compound, space group, case, functional, result, lab value
trigonal ordered CuIn₀.₅Al₀.₅O₂, P3̄m1, -1% biaxial strain in the (10-10) plane, PET-OMAD-S+D3(BJ) (machine-learned potential), mean atomic volume 11.4 Å^3/atom, -
β-Si₃N₄, -, -, PBE, lattice parameter a 7.662 Å; c-axis length 2.926 Å; mass density 3.132 g/cm^3; average nearest-neighbor distance 1.745 Å, "a = 7.595 Å (β), density = 3.187 g/cm³ (β, calculated from lattice constants)"
Sn5Ge3Si2, Cm, -0.5% biaxial strain in the (001) plane, GFN1-xTB (tight binding), strain-induced change in total energy 0.405 meV per atom; average of the two in-plane principal stresses (tension taken as positive) -0.448 GPa, -
rhombohedral scandium zinc indium oxide (ScZnInO₄), R3m, +1.5% biaxial strain in the (0001) plane, rev-vdW-DF2, mean atomic volume 13.2 Å^3/atom, -
HgZnS2, R3m, +2% biaxial strain in the (0001) plane, Stillinger-Weber (force field), strain-induced change in total energy 7.417 meV per atom; average of the two in-plane principal stresses (tension taken as positive) 2.608 GPa, -
monoclinic zirconium titanium molybdenum nitride (ZrTi₂Mo₂N₅), C2/m, -3% biaxial strain in the (001) plane, r²SCAN, mean density of states in a window of roughly ±0.2 eV centred on EF 0.420 states/eV per atom; strain-induced change in total energy 39.75 meV per atom; average of the two in-plane principal stresses (tension taken as positive) -21.29 GPa, -
Mg2InAl3O8, Cm, -, HSE06@PBE, computed minimum vertical band gap 4.822 eV, -
InGaO3, R-3, +1.6% uniaxial strain along [0001], PBEsol, lattice parameter a 5.213 Å; c-axis length 14.30 Å; mass density 6.886 g/cm^3; average nearest-neighbor distance 1.990 Å; minimum first-shell distance around Ga 1.961 Å; longest Ga bond length in the first coordination shell 2.070 Å, -